DFT results

Heusler CuAuZn2 (space group Fm-3m) by r²SCAN → mass density 11.47 g/cc, E_hull (compound itself excluded from the hull) 16 meV per atom, electronic density of states at the Fermi level N(E_F) 0.23 per eV per atom